## hexagonal diamond Sn in P6_3/mmc, no. 194, (0001) face, H-passivated thin film, t = 7.6 Å
GGA-PBEsol results
ionization potential: 4.58 eV

## trigonal ZnCd2Cl6 in P-3m1, no. 164, Ga_Cd, dopant: Ga, 12.5%
r2SCAN+D3(BJ) results
lattice constant a: 3.717 Å
lattice constant c: 17.52 Å
mean distance from the doped site to its 6 nearest neighbours: 2.591 Å
change in volume per atom: -0.367 %

## tetragonal Hg2MgTe3 in I-4m2, no. 119
HSE06@PBE results
computed band gap: 0.81 eV

## SnGeSTe in R3m, (11-20) surface, 4.1 Å film
HSE06@PBE results
computed smallest direct gap: 1.861 eV